Computed values

Q: What does DFT (r2SCAN) give for monoclinic lanthanum tantalate?
A: The frequency of the highest phonon mode is 867 cm-1, the centroid of the phonon DOS is 333 cm-1, the first-moment Debye temperature is 638 K, the largest phonon DOS gap is 0 cm-1, the zero-point energy is 61.9 meV atom⁻¹ and the specific heat at constant volume at 298 K is 0.307 J/(g K).

Task: estimate the HSE06+SOC result for electrons as charge carriers in La2Al4O9 (Pbam).
Answer: Seebeck coefficient S at T = 600 K and doping concentration 1e+18 cm⁻³ -634 uV/K, Seebeck coefficient S at T = 600 K and doping concentration 1e+19 cm⁻³ -438 uV/K, Seebeck coefficient S at T = 600 K and doping concentration 1e+20 cm⁻³ -256 uV/K and Seebeck coefficient S at T = 600 K and doping concentration 1e+21 cm⁻³ -120 uV/K

When Y5Ge3 (P63/mcm) is measured, the resistivity is 130 μΩ cm (298 K).
Q: What does DFT (r2SCAN) give for Y5Ge3 (P63/mcm)?
A: The a-axis resistivity at room temperature is 130 μΩ·cm and the c-axis resistivity at room temperature is 120 μΩ·cm.

Task: estimate the r²SCAN+SOC result for electrons as charge carriers in Re4Si7 (Cm) (remark: The undoped crystal's own electrons and holes change the coefficient by 10 μV/K or more up to 10²⁰ per cm³ at 300 K, up to 10²⁰ at 600 K and up to 10²⁰ at 900 K, and the second set's often at heavier doping and lower temperature too. Those values, of which some even have their sign reversed, hang on the overlap, and on giving electrons and holes the same relaxation time. HSE06 gives these bands a gap of 0.25 eV).
Answer: Seebeck coefficient S at T = 900 K and doping concentration 1e+18 cm⁻³ -12 uV/K, Seebeck coefficient S at T = 900 K and doping concentration 1e+19 cm⁻³ -17 uV/K, Seebeck coefficient S at T = 900 K and doping concentration 1e+20 cm⁻³ -64 uV/K and Seebeck coefficient S at T = 900 K and doping concentration 1e+21 cm⁻³ -102 uV/K